At the PBEsol on HSE06 geometries level, interstitial carbon complexed with interstitial nitrogen (C_i–N_i) in 4H-silicon carbide (4H polytype, charge 0, spin 1/2, about C1 symmetry, nucleus: C with 1 C at 1.43 Å and 3 Si at 1.85 to 1.90 Å, 1.43 Å from the atom with the most spin) (remark: this charge is never the stable one) shows a ¹³C Fermi contact term a of -8.01 MHz, an axial component b of the carbon-13 hyperfine tensor (A∥ = a + 2b) of 6.31 MHz and a Voronoi spin population of the atom of 0.068 electrons.